Computed values

- reaction Rh(C2H4)2(Cp)* → Rh(cyclo[CCHCHCHCH])(C2H4)2* + H* on Rh(211) precovered with 7.3 CO per nm², surface cell area 1.78 nm²: harmonic transition-state theory on RPBE//rev-vdW-DF2 (remark: an adsorbate's ring lies on the surface, and has nearly left its metal; an adsorbed state may be short-lived; may be too fast, as any rise to the separated fragments isn't counted; the reactant is unbound in this method, so this means little) 200 °C forward rate constant, log10(k/s⁻¹) 8.5, 300 °C forward rate constant, log10(k/s⁻¹) 9.4, 400 °C forward rate constant, log10(k/s⁻¹) 10.0